DFT results

According to HSE06 hybrid DFT, NiSr2BaO4 (C2/c, No. 15) has a mean Ba–neighbor distance (7 nearest neighbors) of 2.744 Å and a mean Sr–neighbor distance (7 nearest neighbors) of 2.669 Å.
According to r2SCAN meta-GGA, Mg2SrBa3P4 (Cm, No. 8) has a mean Ba–neighbor distance (7 nearest neighbors) of 3.377 Å and a mean Sr–neighbor distance (7 nearest neighbors) of 3.187 Å.